Computed values

Formula, Space group, Case, Method, IP [eV]
(102)-oriented CuAlSi2As4 surface, I-42m, -, r2SCAN meta-GGA, 4.99
(120)-oriented ordered In0.2Al0.8P surface, I-4, -, r2SCAN meta-GGA, 5.89
As2Se3 (arsenic triselenide), C2/m, (100) surface plane, r2SCAN+rVV10, 5.28
(10-14)-oriented CoAl(BO3)2 surface, R-3, non-spin-polarized, r2SCAN meta-GGA, 7.12
PtSbAs, Pca21, (010) surface, r2SCAN meta-GGA, 5.12
WO3, P212121, (011) surface, r2SCAN meta-GGA, 8.23
(010)-oriented ordered MgZnNI0.5Br0.5 surface, Pbca, -, r2SCAN+rVV10, 5.62
Ba2ZnN2, I4/mmm, (110) surface, r2SCAN meta-GGA, 2.67
BaZnF4 (barium zinc fluoride), P21/c, (100) surface plane, r2SCAN meta-GGA, 8.05
(100)-oriented CsAl2I6F surface, Pa-3, -, r2SCAN meta-GGA, 6.86
(100)-oriented CsAuSi2Cl6 surface, Pa-3, -, r2SCAN meta-GGA, 6.50
Mg2CuAgSb2, I-4c2, (001) surface, r2SCAN+rVV10, 4.21
(0001)-oriented ilmenite-type ZnMnO3 surface, -, -, r2SCAN+U, 6.42
(10-10)-oriented NaSnN surface, P63mc, -, r2SCAN+rVV10, 3.08
Ag2Te17, C2, (20-1) surface, r2SCAN+rVV10, 4.51
(001)-oriented CuBe2BS4 surface, Pnma, -, r2SCAN+rVV10, 5.92